compound  space group  method  remark  result  experiment
Rh3Se8  R-3  r²SCAN  -  density 7.16 g/cm3; energy relative to the most stable decomposition products -34 meV atom⁻¹; E_coh 3.78 eV/atom; DOS at EF 0.27 per eV per atom  -
orthorhombic NaLiFeO3  #43  r²SCAN+U  -  density 3.78 g/cm3; energy relative to the most stable decomposition products 8 meV atom⁻¹  -
defect chalcopyrite CdAl2Te4  #82  HSEsol  -  computed VBM–CBM gap 2.54 eV  -
monoclinic Mg3TeSeS  #9  r²SCAN  -  density 3.17 g/cm3; energy relative to the most stable decomposition products 23 meV atom⁻¹; E_coh 3.53 eV/atom  -
CsKTeI4  P-1  r²SCAN  -  E_form -1.05 eV/atom  -
β-As2Te3  R-3m  HSE  -  computed lowest direct bandgap 0.60 eV  As2Te3 (C2/m): band gap 1.0 eV (298 K)
hexagonal Rh2AlPb  #194  r²SCAN  -  bulk modulus B0 141 GPa  -
orthorhombic CsCuZn2Se3  #40  a calculation of effective masses (r²SCAN on HSE06's structure, without spin-orbit coupling)  -  effective electron mass mn* in the direction of lowest mass 0.12 m0; maximum directional electron effective mass 0.13 m0; electron DOS mass 0.12 m0; vertical energy gap from the conduction band edge to the next band up 1.31 eV; smallest splitting between the lowest and next conduction bands near the conduction band minimum 1.16 eV; energy separation between the CBM and the opposite-spin conduction band edge 0.00 eV  -
triclinic BiCoF6  #2  r²SCAN+U  -  highest magnetic moment on any atom 3.15 μ_B; saturation magnetisation μ_0M_s 0.00 T; energy gain of the FM state over the most stable alternative spin configuration -9 meV per magnetic atom  -
monoclinic HgCH4  #11  HSE  -  computed VBM–CBM gap 3.00 eV  -
U3SnN  Pm-3m  r²SCAN  -  highest magnetic moment on any atom 2.22 μ_B; saturation magnetisation μ_0M_s 1.02 T; abs((N_↑ − N_↓)/(N_↑ + N_↓)) at EF 54 %; energy gain of the FM state over the most stable alternative spin configuration 20.3 meV per magnetic atom  -
triclinic bromine(I) chloride  #2  r²SCAN+rVV10  -  density 3.24 g/cm3; energy relative to the most stable decomposition products 113 meV atom⁻¹; E_coh 1.42 eV/atom  -
rhombohedral Li3SCl  #166  HSE  -  computed lowest direct bandgap 5.48 eV  -
orthorhombic thallous fluoride  #63  HSE  -  computed VBM–CBM gap 2.88 eV  -
rhombohedral Re2Os5B4  #160  GGA-PBE  -  total magnetic moment per atom 0.00 Bohr magnetons per atom  -
monoclinic PH5Cl4  #8  r²SCAN+D4  -  E_form -0.52 eV/atom  -
LuMn6Sn6  P6/mmm  r²SCAN  -  total magnetic moment per atom 0.00 Bohr magnetons per atom  -
cubic MnCr2Se4  #227  r²SCAN+rVV10  -  splitting between majority- and minority-spin CBMs 0.44 eV  -
orthorhombic Cs2NaLiF4  #38  a learned potential  -  energy of the lowest competing structure from a structure search relative to this crystal (both relaxed with an MLIP only) -48 meV atom⁻¹  -
SrNi  P63/mmc  r²SCAN  -  density 4.08 g/cm3; E_coh 3.26 eV/atom; DOS at EF 0.63 per eV per atom  -
orthorhombic NbVB  #69  GGA-PBE  -  density 6.99 g/cm3; E_coh 6.63 eV/atom; DOS at EF 0.72 per eV per atom  -
tetragonal Bi2ThO4F2  #139  r²SCAN  -  E_form -2.64 eV/atom  -
triclinic V14Se3S33  #1  r²SCAN+rVV10  the magnetic order is undecided  highest magnetic moment on any atom 0.92 μ_B; saturation magnetisation μ_0M_s 0.00 T; energy gain of the FM state over the most stable alternative spin configuration -1 meV per magnetic atom  -
monoclinic GdMgBC2  #12  r²SCAN  -  atomic volume 14.0 Å3/atom  -